Task: estimate the r2SCAN result for LuPdSi in P6_3/mmc, #194.
Answer: intraband plasma frequency ωp (isotropic average) 5.508 eV, in-plane Drude plasma frequency 4.563 eV, Drude plasma energy ħω_p along the c axis 7.025 eV, ⟨ρλ⟩ (orientational average) 11.02 10⁻¹⁶ Ω m², ρ0λ within the basal plane 16.34 10⁻¹⁶ Ω m² and ρ0 × λ (∥ c) 6.668 10⁻¹⁶ Ω m²

Task: estimate the PBEsol result for PdAg3N in Pm-3m, #221.
Answer: intraband plasma frequency ωp (isotropic average) 2.057 eV, ⟨ρλ⟩ (orientational average) 51.06 10⁻¹⁶ Ω m², νH 0.351, longitudinal wave velocity of the polycrystalline aggregate 4.452 km s⁻¹, transverse wave speed cT in a polycrystalline solid 2.132 km s⁻¹ and Debye temperature (elastic) 291.0 K

Task: estimate the PBEsol result for SrPtZn in P6_3/mmc, #194 (in the BaPtZn lattice).
Answer: intraband plasma frequency ωp (isotropic average) 4.886 eV, in-plane Drude plasma frequency 5.295 eV, Drude plasma energy ħω_p along the c axis 3.942 eV, ⟨ρλ⟩ (orientational average) 16.91 10⁻¹⁶ Ω m², ρ0λ within the basal plane 14.73 10⁻¹⁶ Ω m² and ρ0 × λ (∥ c) 24.06 10⁻¹⁶ Ω m²

Task: estimate the PBEsol result for TiIrGe in P6_3/mmc, #194.
Answer: intraband plasma frequency ωp (isotropic average) 5.942 eV, in-plane Drude plasma frequency 4.293 eV, Drude plasma energy ħω_p along the c axis 8.311 eV, ⟨ρλ⟩ (orientational average) 8.522 10⁻¹⁶ Ω m², ρ0λ within the basal plane 16.23 10⁻¹⁶ Ω m² and ρ0 × λ (∥ c) 4.370 10⁻¹⁶ Ω m²

Task: estimate the PBEsol result for Y4O in Pm-3m (on the lattice of La4O).
Answer: intraband plasma frequency ωp (isotropic average) 3.417 eV and ⟨ρλ⟩ (orientational average) 12.05 10⁻¹⁶ Ω m²

Task: estimate the r2SCAN result for Pt2AgCu in P4mm.
Answer: intraband plasma frequency ωp (isotropic average) 6.311 eV, in-plane Drude plasma frequency 6.966 eV, Drude plasma energy ħω_p along the c axis 4.733 eV, ⟨ρλ⟩ (orientational average) 8.649 10⁻¹⁶ Ω m², ρ0λ within the basal plane 7.111 10⁻¹⁶ Ω m² and ρ0 × λ (∥ c) 15.25 10⁻¹⁶ Ω m²

Task: estimate the PBEsol result for TiCu4Al in F-43m, #216.
Answer: intraband plasma frequency ωp (isotropic average) 3.167 eV, ⟨ρλ⟩ (orientational average) 12.42 10⁻¹⁶ Ω m², νH 0.321, longitudinal wave velocity of the polycrystalline aggregate 5.791 km s⁻¹, transverse wave speed cT in a polycrystalline solid 2.977 km s⁻¹ and Debye temperature (elastic) 424.1 K

Task: estimate the r2SCAN result for ScGeO in P4/nmm, #129.
Answer: intraband plasma frequency ωp (isotropic average) 5.611 eV, in-plane Drude plasma frequency 6.662 eV, Drude plasma energy ħω_p along the c axis 2.383 eV, ⟨ρλ⟩ (orientational average) 11.17 10⁻¹⁶ Ω m², ρ0λ within the basal plane 8.126 10⁻¹⁶ Ω m² and ρ0 × λ (∥ c) 44.49 10⁻¹⁶ Ω m²

Q: What does r2SCAN give for Y3Ir2Pd in P4/mmm?
A: The intraband plasma frequency ωp (isotropic average) is 4.988 eV, the in-plane Drude plasma frequency is 4.431 eV, the Drude plasma energy ħω_p along the c axis is 5.947 eV, the ⟨ρλ⟩ (orientational average) is 12.60 10⁻¹⁶ Ω m², the ρ0λ within the basal plane is 13.29 10⁻¹⁶ Ω m² and the ρ0 × λ (∥ c) is 11.43 10⁻¹⁶ Ω m².

Task: estimate the PBEsol result for SrCa3Pt in Pm-3m, #221.
Answer: intraband plasma frequency ωp (isotropic average) 3.361 eV, ⟨ρλ⟩ (orientational average) 22.00 10⁻¹⁶ Ω m², νH 0.268, longitudinal wave velocity of the polycrystalline aggregate 3.740 km s⁻¹, transverse wave speed cT in a polycrystalline solid 2.106 km s⁻¹ and Debye temperature (elastic) 211.3 K

Task: estimate the r2SCAN result for NiAg2Zn3 in P4/mmm (remark: doubtful).
Answer: intraband plasma frequency ωp (isotropic average) 7.794 eV and in-plane Drude plasma frequency 7.871 eV

Q: What does r2SCAN give for ZrRh2Ga in I4/mmm, #139 (remark: doubtful)?
A: The intraband plasma frequency ωp (isotropic average) is 4.787 eV, the in-plane Drude plasma frequency is 1.785 eV and the ρ0λ within the basal plane is 97.29 10⁻¹⁶ Ω m².